Simulation summary

HSE06 + transition-state theory with a kT/h prefactor gives an ordinary Si–O bond near the interface between the SiO2 film and the polar surfaces of 4H-SiC (model no. 3) (0.2 Å into the amorphous SiO2 from interface 1, the Si face, (0001), of 4H-SiC against SiO2, total charge 0, reaction: Si-O + NH3 → Si-NH2 + H-O) (remark: one path at one site in one model; the bonds that change differ from those named; not checked against measurements) an order of magnitude, log10(k/s⁻¹), of the forward rate with zero-point vibrational energy correction at 125 °C of -13.0, an order of magnitude, log10(k/s⁻¹), of the forward rate with zero-point vibrational energy correction at 400 °C of -2.2, a log10 of the backward rate constant in s⁻¹, including ZPE correction, at 125 °C of -0.6 and a log10 of the backward rate constant in s⁻¹, including ZPE correction, at 400 °C of 5.2.

HISS + transition-state theory with a kT/h prefactor gives a regular O atom near the interface of SiO2 on Si0.5Ge0.5(001) strained to Si (0.5 Å into the amorphous SiO2 from interface 2, total charge +1, reaction: H in a bond of the channel → H on the interface's O) (remark: one path at one site in one model; more than one step, with one saddle converged; not checked against measurements) an order of magnitude, log10(k/s⁻¹), of the forward rate with zero-point vibrational energy correction at 125 °C of -6.8, an order of magnitude, log10(k/s⁻¹), of the forward rate with zero-point vibrational energy correction at 400 °C of 1.5, a log10 of the backward rate constant in s⁻¹, including ZPE correction, at 125 °C of -2.0 and a log10 of the backward rate constant in s⁻¹, including ZPE correction, at 400 °C of 4.3.

RPBE + transition-state theory with a kT/h prefactor gives unsaturated three-coordinated C with three C back-bonds close to the interface of SiO2 on diamond(111) (0.7 Å into the diamond from interface 1, total charge 0, reaction: C• + HF → C-F + H) (remark: one path at one site in one model; not checked against measurements) an order of magnitude, log10(k/s⁻¹), of the forward rate with zero-point vibrational energy correction at 125 °C of -25.1, an order of magnitude, log10(k/s⁻¹), of the forward rate with zero-point vibrational energy correction at 400 °C of -9.3, a log10 of the backward rate constant in s⁻¹, including ZPE correction, at 125 °C of 3.4 and a log10 of the backward rate constant in s⁻¹, including ZPE correction, at 400 °C of 7.5.

r²SCAN+rVV10 + transition-state theory with a kT/h prefactor predicts that an O vacancy near the interface of HfO2/SiO2 on Si0.75Ge0.25(001) strained to Si (1.2 Å into the amorphous SiO2 from interface 1, the upper (001) face of Si0.75Ge0.25 against SiO2, total charge 0, reaction: Si-Si + H2O → Si-OH + H-Si) (remark: one path at one site in one model; may include a change elsewhere in the stack; not checked against measurements) has an order of magnitude, log10(k/s⁻¹), of the forward rate with zero-point vibrational energy correction at 125 °C of 5.6, an order of magnitude, log10(k/s⁻¹), of the forward rate with zero-point vibrational energy correction at 400 °C of 8.8, a log10 of the backward rate constant in s⁻¹, including ZPE correction, at 125 °C of -19.8 and a log10 of the backward rate constant in s⁻¹, including ZPE correction, at 400 °C of -6.2.

r²SCAN + transition-state theory with a kT/h prefactor predicts that an O vacancy near the o-HfO2(100)/a-SiO2 interface (5.0 Å into the amorphous SiO2 from interface 1, total charge 0, reaction: Si-Si + H2 → Si-H + H-Si) (remark: one path at one site in one model; may include a change elsewhere in the stack; not checked against measurements) has an order of magnitude, log10(k/s⁻¹), of the forward rate with zero-point vibrational energy correction at 125 °C of -13.4, an order of magnitude, log10(k/s⁻¹), of the forward rate with zero-point vibrational energy correction at 400 °C of -2.4, a log10 of the backward rate constant in s⁻¹, including ZPE correction, at 125 °C of -21.6 and a log10 of the backward rate constant in s⁻¹, including ZPE correction, at 400 °C of -7.3.

RPBE + transition-state theory with a kT/h prefactor gives an In dangling bond with two As and one O back bonds near the interface between Al2O3 and In-terminated InAs(001) (0.7 Å into the InAs from interface 2, the lower cation-terminated (001) face of InAs against Al2O3, total charge 0, reaction: In• + NH3 → In-NH2 + H) (remark: one path at one site in one model; the released atom ends up bonded, not free; more than one step, with one saddle converged; a carrier stays in the bands, so the reacting atoms have another charge; not checked against measurements) an order of magnitude, log10(k/s⁻¹), of the forward rate with zero-point vibrational energy correction at 125 °C of -13.9, an order of magnitude, log10(k/s⁻¹), of the forward rate with zero-point vibrational energy correction at 400 °C of -2.7, a log10 of the backward rate constant in s⁻¹, including ZPE correction, at 125 °C of 0.9 and a log10 of the backward rate constant in s⁻¹, including ZPE correction, at 400 °C of 6.0.

HSE06 + transition-state theory with a kT/h prefactor gives a regular O atom near the interface of amorphous SiO2 on rutile SnO2(101) (0.3 Å into the rutile SnO2 from interface 1, total charge +1, reaction: O-H → H on another O, sought towards the channel's middle) (remark: one path at one site in one model; the reactants have a lower arrangement; not checked against measurements) an order of magnitude, log10(k/s⁻¹), of the forward rate with zero-point vibrational energy correction at 125 °C of 10.1 and an order of magnitude, log10(k/s⁻¹), of the forward rate with zero-point vibrational energy correction at 400 °C of 11.5.

r²SCAN + transition-state theory with a kT/h prefactor gives Si dangling bond with two Si and one O back bonds near the Si(001)/Al2O3 interface (0.6 Å into the Si from interface 2, the lower (001) face of Si against Al2O3, total charge 0, reaction: Si-F + H2O → Si-OH + HF) (remark: one path at one site in one model; an end point may not be fully relaxed; not checked against measurements) an order of magnitude, log10(k/s⁻¹), of the forward rate with zero-point vibrational energy correction at 125 °C of -11.4 and an order of magnitude, log10(k/s⁻¹), of the forward rate with zero-point vibrational energy correction at 400 °C of -1.2.